formula	space group	system	functional	remark	result	experimental value
Al2Ga2N5Sc	I-4m2, #119	Imm2 order with 0% unlike pairs	HSE	-	theoretical VBM–CBM gap 3.69 eV	-
N4Rb2TiW	I-4, #82	+1% biaxial strain in the (001) plane	GGA-PBEsol	-	conduction-band effective mass 0.57 m0	-
NbS	P-6m2	+1.5% uniaxial strain along [1-100], other dimensions held	HISS	-	theoretical VBM–CBM gap 0.00 eV	-
InAs	Cmcm	-	HSE	-	density of states within about 0.4 eV of the Fermi energy 0.302 states/eV per atom	-
Al5As3NSb	Cm, #8	-	HSE	doubtful: it includes the strain energy of another functional's geometry	ΔEf -0.44 eV per atom	-
Nb5Ti2	R-3m, #166	-	MACE-MPA-0 (machine-learned potential)	-	c44 23.18 GPa; ν_VRH 0.454; polycrystalline longitudinal sound velocity 4.545 km/s; aggregate shear-wave velocity VS 1.322 km/s; Debye characteristic temperature from elastic data 171.3 K	-
C6H8I4Hg2N2	P-1, #2	-	r2SCAN+D3(BJ)	-	mass density 4.330 g/cm³; avg. NN distance rNN 1.559 Å; lattice parameter a 4.414 Å; b 8.431 Å; c-axis lattice parameter 10.95 Å; mean radius of the first coordination shell around the iodine site 2.786 Å	-
Se2Sn	P6_3/mmc, #194	-	RPA@r2SCAN	-	ΔEf -0.14 eV per atom	Se2Sn (P-3m1): formation enthalpy -124.7 kJ/mol (298 K)